Simulation summary

When antisite disorder in TiSi (Pnma) (long-range order parameter 0.50, where 1 is ordered and 0 random) is calculated with PBEsol (remark: the lattice partly rebuilt itself on relaxing; a cell changed shape, which a film might not allow), the smallest nearest-neighbour separation between silicon atoms is 2.24 Å, the d_min(Si–Ti) is 2.39 Å and the smallest nearest-neighbour separation between titanium atoms is 2.46 Å.
We ran transition-state theory on r2SCAN+rVV10 on the reaction EtOH → OEt* + H* (by O-H scission, opening one of the surface's Si-N bonds; EtOH = ethanol) on β-phase Si3N4(0001) covered by 6.0 OH and 6.0 NH per nm² (supercell area 1.50 nm², p_gas = 10 Pa) (remark: this method missed its lab check on sticking probabilities; the product can fall back, so it assumes a further step that takes 1 s; the slab has a lower form; with estimated vibrations) and found that its log₁₀ of the net reaction rate per surface site (s⁻¹) at 150 °C, side reactions ignored is -18.0, its log₁₀ of the net reaction rate per surface site (s⁻¹) at 250 °C, side reactions ignored is -16.1, its log₁₀ of the net reaction rate per surface site (s⁻¹) at 350 °C, side reactions ignored is -15.6 and its log₁₀ of the net reaction rate per surface site (s⁻¹) at 450 °C, side reactions ignored is -15.3.
We ran r2SCAN+rVV10//rev-vdW-DF2 on scission of Al(C2H5)3F* into Al(C2H5)3* and F* on γ-TiAl(110) terminated by Al (remark: the same calculation in rev-vdW-DF2 missed its lab check; the surface itself rearranges; DFT didn't follow the whole path; the slab's lower magnetic state isn't used) and found that its ETS − EIS, with the adsorbed reactant as initial state is 0.89 eV.
We ran HSE06 ΔSCF on r2SCAN+rVV10 geometries on a C atom (bonded to H, N and 2 C; C-N 1.46 Å, C-C 1.52 to 1.53 Å) of gaseous N,N'-diisopropylacetamidine (HiPr-amd) (free molecule) and found that its C 1s XPS binding energy on the vacuum scale with single-line experimental calibration is 291.34 eV and its C 1s binding energy shift relative to C bonded to 4 H in gas-phase CH4 is 0.50 eV.
When oxygen interstitial defect in a-Ga-Zn-O, Ga/Zn = 1/1 (peroxo site, q = 0 geometry: d(O–Ga) = 1.91 Å, d(O–Zn) = 2.00 Å, d(O′–Ga) = 1.89 Å, d(O′–Zn) = 2.32 Å) is calculated with HSE06 (relaxed in HSE06) (remark: a learned potential made the glass; not checked against measurements, and a related check on crystals missed; the RPA puts such levels lower in energy; one site in one model), the Ec − ε(0/2-) is 1.49 eV.
When Ir cluster with 6 atoms on W(110) (most stable configuration found, no reaction with the surface) is calculated with PBEsol (remark: the same calculation in r2SCAN+rVV10 missed its lab check), the −E_form per atom of the adsorbed cluster, relative to isolated adatoms (positive = stable) is 0.28 eV, the energy cost of splitting off one atom as an isolated adatom is 0.35 eV, the energy per metal atom referenced to the bulk phase of the metal is -0.33 eV, the average binding energy per atom of the supported cluster, free-atom reference (positive = bound) is 8.71 eV, the fragmentation energy, N → 4 + 2 atoms, both fragments adsorbed is 0.74 eV and the fragmentation energy, N → 3 + 3 atoms, both fragments adsorbed is 0.80 eV.
When one HCl molecule in organosilicate glass (SiCOH) with one methyl group to each Si (modelled as Si22C22O33H66) (at one cell's bottleneck, centred 1.66 Å from the nearest atom of the undisturbed glass, closest contact H to H 1.85 Å) is calculated with PBE0-D3(BJ) on r2SCAN+rVV10 geometries (remark: not checked against measurements; the glass is a bond-switching model; a lower path may be missing), the percolation barrier for permeation through the glass, measured from the free gas is 0.10 eV and the diffusion activation energy ED (maximum along the most favourable pathway through the glass, measured from the most stable site) is 0.56 eV.
We ran harmonic transition-state theory on rev-vdW-DF2 on the reaction CoCp(CO)* → Co(Cp)* + CO* on Co(0001) (remark: this method missed its lab check on barriers; the saddle has no imaginary mode on a rigid slab; the barrier may be far too high, as the path may not begin at the reactant's lowest pose; an earlier saddle may be higher) and found that its log10(k1/s⁻¹), forward step, T = 200 °C is 5.7, its log10(k1/s⁻¹), forward step, T = 300 °C is 7.0, its log10(k1/s⁻¹), forward step, T = 400 °C is 7.9 and its log10 of the reverse reaction rate per site in s⁻¹ at unit coverages and 300 °C is 7.4.
When a 4-layer stack of H-MoTe2 in AbA BaB AcA CaC stacking (sites lettered from the bottom, anions in capitals) is calculated with HSE06-D3(BJ) on r2SCAN+rVV10 geometries (remark: not checked against measurements), the electrostatic potential step Δφ across the slab (vacuum above minus below) is -52.4 mV and the OOP 2D polarization (positive when pointing up) is -0.464 pC/m.
When the etch step HBr(g) → Br (on 1 Ti) + H (on 1 N) (HBr splitting its H-Br bond, starting over Ti and N) on clean TiN(100) surface (1.16 nm^2 surface supercell) is calculated with r2SCAN+rVV10 (remark: not checked against measurements; no saddle was found), the ETS − EIS is 0.00 eV.
When an O atom (bonded to 1 In and 2 Ga; 3.08 Å from the defect) at an O vacancy (charge 0; the missing O was bonded to 1 In, 1 Ga and 2 Zn; nearest metals Ga at 1.5 Å, In at 1.9 Å, Zn at 2.2 Å, Zn at 2.5 Å and In at 3.5 Å) in a-InGaZnO4 obtained at a quenching rate of 270 K ps⁻¹ is calculated with r2SCAN (remark: such values missed their lab check; a learned potential made the glass), the NQCC C_Q for ¹⁷O is 4.75 MHz and the electric-field-gradient (EFG) asymmetry η is 0.84.
When Lu-substituted Al0.67Sc0.33N in the rocksalt structure (Lu cation-site fraction 12.5%) (stress-free, Al26Sc16Lu6N48 SQS supercell, one configuration) is calculated with r2SCAN+rVV10 (remark: this method missed its lab check), the energy difference from the wurtzite phase, E − E_wurtzite is 94.9 meV per formula unit.
When Ta in place of Hf paired with N in place of O at the 180° domain wall on (010) in polar orthorhombic (Pca21) Hf0.5Zr0.5O2 (wall retaining the tetragonal pattern and polar-layer alignment and moving with O kept inside its cation tetrahedron, layer-by-layer cation order along [001], q = 0, defect at reduced coordinates (0, 0, 0) and (0.25, -0.25, 0.25) of the nonpolar parent structure, 3-fold oxygen site, 53 Å² of wall per defect) is calculated with r2SCAN on r2SCAN+rVV10 geometries (remark: not checked against measurements), the ΔE‡ for motion of the undefected domain wall, same area of wall is 0.158 eV.
We ran HSE06-D3(BJ)//r2SCAN+rVV10 on a neutral Al atom on Si's site in H-covered Si(110) (1.25 nm² cell) (remark: its electronic state is in doubt; its k-points omit Γ, so the gap may be too wide) and found that its calculated gap of the thin slab with its surface states (with Al in the sixth atomic layer) is 0.13 eV, its highest occupied level of the slab (with Al in the sixth atomic layer, relative to vacuum) is -5.10 eV and its lowest unoccupied level of the slab (with Al in the sixth atomic layer, relative to vacuum) is -4.97 eV.
We ran harmonic transition-state theory on RPBE//rev-vdW-DF2 on *SiF3N(CH3)2 → *N(CH3)2 + *SiF3 on the Si-terminated (10-12) facet of TaSi2 and found that its log10 of the reverse reaction rate per site in s⁻¹ at unit coverages and 300 °C is 3.0 and its log10 of the reactive sticking coefficient at 300 °C is -14.2.
We ran B2GP-PLYP-D3(BJ)//ωB97X-D3(BJ) on gaseous Ir(OH) (name: hydroxoiridium) (remark: the singlet is spin-contaminated, so the true gap is probably about twice this) and found that its electronic energy difference (singlet minus triplet) is 0.33 eV.